C2H5(ads) on N(CH3)2-precovered Mo(110) with a N(CH3)2 areal density of 4.5 × 10^14 cm⁻², cell cross-section 1.12 nm^2 by rev-vdW-DF2 (remark: the layer rearranges into a higher form than its reference, and a lower one may exist) → nearest surface Mo distance from adsorbate C 2.23 Å, nearest surface Mo distance from adsorbate H 2.11 Å, longest C-H bond length in the adsorbate 1.15 Å, d(C–C) in the adsorbate 1.52 Å